compound  case  theory  remark  segregation energy from the ninth atomic layer to the top atomic layer (a covered site) (negative if favourable) [eV]
H-covered InP(001)-2×2  neutral O atom on P's site, a single H on every dimer, surface cell of 1.39 nm²  r²SCAN+rVV10  this method missed its lab check; includes a rearrangement of the surface; the dopant has lost some of that site's bonds  -0.91